Simulation summary

With DFT (LDA), we obtain for tetragonal Na2ZnSnSe4 (I-42m) a volume of 22.4 Å³ per atom. With hybrid DFT (HSE06), we obtain for monoclinic ordered BaN3Br0.5Cl0.5 (Pm) a lattice constant a of 5.664 Å, a lattice constant b of 4.553 Å, a lattice constant c of 8.038 Å, a density of 3.870 g/cm³, a mean distance to the nearest neighbour of 1.936 Å and a β of the conventional cell of 101.1 °. Calculations on Hf2NbMo3 (R-3m) (-1% biaxial strain in the (0001) plane) with hybrid DFT (HSE06) yield a theoretical band gap of 0.00 eV. Calculations on rhombohedral CsTmO2 (R-3m) (in the RbTmO2 lattice) with DFT-PBEsol yield a mean distance to the nearest neighbour of 2.413 Å and a mean distance from the Cs site to its 6 nearest neighbours of 2.907 Å. Calculations on Mn6O (P-31m) (-0.75% uniaxial strain along [11-20]) with DFT-PBEsol yield a density of states within about 0.2 eV of the Fermi level of 1.151 states/eV per atom, an energy relative to the unstrained cell of 0.519 meV/atom and a uniaxial stress, positive in tension of -2.092 GPa. With DFT (r2SCAN), we obtain for triclinic HfZr2CrC4 (P-1) (C2/m site ordering) a volume of 11.9 Å³ per atom. With r2SCAN+rVV10, we obtain for hexagonal WTa2Se6 (P-6m2) a density of states within about 0.2 eV of the Fermi level of 0.537 states/eV per atom. With DFT (r2SCAN), we obtain for tetragonal BaZn2Bi2 (I4/mmm) ([110] axis strained uniaxially by +1%) a volume of 28.4 Å³ per atom.